Calculated properties

r2SCAN run on HfNCl, sheet finished: calculated largest energy gap near the Fermi level = 2.656 eV, calculated ε(lowest unoccupied) − ε(highest occupied) = 2.656 eV
PET-OMat-S (machine-learned potential) run on ordered W₀.₅Mo₀.₅Al₅ (space group P312), Va_Al (q = 0) center (site 3 of 5), 36-atom supercell, referenced to the pure elements finished: formation energy E_f = 1.51 eV
MACE-MPA-0 (machine-learned potential) run on Hf2TiGeO8 (space group P2) finished: cell volume per atom = 12.7 A^3/atom
PET-OMat-S (machine-learned potential) run on ordered Hf₀.₅Ti₀.₅GeSi (space group F222), (110) slab, 8.6 Å thick film finished: E_surf = 1.72 J/m^2